First-principles data

* bare m-WO3(001) surface, ordered monolayer of the carboxylic acid C12H24O2 (R-COOH → RCOO* + H*, R = undecyl, H* on a surface anion), areal density 1.84 nm⁻², 1-molecule supercell: rev-vdW-DF2 (remark: this kind of calculation missed its lab check; protons moved, so the layer isn't quite the equation's product) monolayer thickness (top atom of the uncoated surface to top atom of the molecules, excluding H) 5.9 angstrom
* a free-standing (101) film of 6 cation layers cut from tetragonal (P42/nmc) ZrO2, indexed on a 3.6 × 3.6 × 5.2 Å cell, bare: r2SCAN+rVV10 (remark: the same calculation in HSE06 missed its lab check; the k-mesh can miss a band edge) ionization energy (IE) from the bulk VBM to the mean vacuum level of the two faces 7.57 eV
* (2×1) phase of H-covered Si(001), loss peak (mostly the Si-H stretch of SiH bonded to three Si) in the infrared difference spectrum (after less before, reacting groups only, field normal to the surface, 20 cm-1 line width) of the step BH3(g) + H* → BH2* + H2(g) (at a surface Ge atom next to Si), 2.4 nm² supercell: r2SCAN+rVV10 (remark: not checked against measurements; this method's intensities are noisy on Si and Ge, and weak ones by twofold or more; the product may have lower forms) lost infrared intensity, normalised to one cell and quoted for a single line of matching height 17 km/mol
* silyl-transfer reaction ScCl3 + SiH4 → Sc(SiH3)Cl2 + HCl in the gas phase: ωB97M-V//ωB97X-D3(BJ) (remark: not checked against measurements; the saddle lies below the separated products) singlet TS enthalpy relative to isolated reactants (T = 298 K) 159.3 kJ/mol